{"formula": "Cs-Au-Pb compound Cs3AuPb4", "sg": "Pmmn", "xc": "r²SCAN", "formation enthalpy [eV/atom]": -0.40}
{"formula": "CsLi4CrTe4", "sg": "Imma", "xc": "r²SCAN", "mass per unit volume [g/cm3]": 4.00, "energy relative to competing phases [meV atom⁻¹]": 87, "atomisation energy per atom [eV/atom]": 2.91}
{"formula": "AgFPbSe", "sg": "P4/nmm", "xc": "HSE", "calculated minimum direct band gap [eV]": 2.42}
{"formula": "Cu3ScS3 (copper scandium sulfide)", "sg": "P-31m", "xc": "HSE", "magnetic moment [μB/atom]": 0.00}
{"formula": "CuFeF5 (copper iron fluoride)", "sg": "C2/m", "xc": "r2SCAN+U", "mass per unit volume [g/cm3]": 3.96}
{"formula": "MnPd2N (manganese palladium nitride)", "sg": "I4/mmm", "xc": "GGA-PBE", "formation enthalpy [eV/atom]": -0.08}
{"formula": "FeNiO5P", "sg": "C2/c", "case": "element: Ni", "xc": "r2SCAN+U+V (U and V by linear response)", "largest atomic magnetic moment from r²SCAN+U+V [Bohr magnetons]": 4.03}
{"formula": "half-Heusler CoSbTi", "xc": "GGA-PBE", "mass per unit volume [g/cm3]": 7.42, "energy relative to competing phases [meV atom⁻¹]": -301, "atomisation energy per atom [eV/atom]": 4.99}